Au3Ag3Sn2 (P-6m2), neutral Ag-on-Sn antisite (site 2 of 2), 24-atom cell, from the pure elements by DFT-PBE (remark: doubtful: it includes the strain energy of another functional's geometry) => defect formation enthalpy ΔHf -0.48 eV
zincblende CdTe (F4̄3m), P_Te defect, 1 out of 16 by DFT (LDA) => substitutional energy 0.98 eV
HfSnO₄, (010) slab, approximately 7 Å in thickness, {100}-oriented with respect to the parent tetragonal axes by PW91 => electron affinity (EA) 5.42 eV
MoWO6 (P4mm) by DFT-r2SCAN (remark: doubtful: the cell and its end members may not have kept one structure) => excess enthalpy over a mechanical mixture of P4/nmm WO₃ and P4/nmm MoO₃ 2.628 meV/atom
(101̄0) wurtzite SiC surface, 10.7 Å layer with hydrogen surface passivation by rev-vdW-DF2 (remark: doubtful: it includes the strain energy of another functional's geometry) => surface energy referenced to the bulk and molecular H₂ 0.204 J m-2
GaAlO₃, Zn_Ga defect in a sheet, 1 out of 7 by r2SCAN+rVV10 (remark: doubtful) => work function φ 8.68 eV
HfPtSi (Pnma), (010) surface, 5.8 Å film by DFT-PBEsol => work function φ 4.60 eV
OsRuAl₄ (C2/m) by DFT-PBEsol => arithmetic mean of the Voigt and Reuss shear moduli 140.9 GPa, modulus of elasticity (Hill average) 339.2 GPa, VRH Poisson's ratio 0.204, aggregate compressional wave velocity VP 6.859 km/s, transverse elastic wave velocity in the polycrystal 4.184 km/s, elastic-constant Debye temperature TD 574.6 K
TaNb₂Ru₉ (P3̄m1) by DFT-PBEsol => E_f -0.14 eV atom⁻¹
(100) ordered Al₀.₅Ga₀.₅N surface (P4̄m2), slab thickness = 4.7 Å by PBE0 => ionization potential (IP) 6.39 eV
Hf3S5Se (P3m1), neutral Se vacancy, 36-atom cell, from the pure elements by PBE+D3(BJ) (remark: doubtful) => defect formation enthalpy ΔHf 3.65 eV
(100) Al₃As₂Sb surface (Imm2), slab thickness = 8.3 Å by PBEsol+D3(BJ) (remark: doubtful: it includes the strain energy of another functional's geometry) => surface energy 0.99 J m-2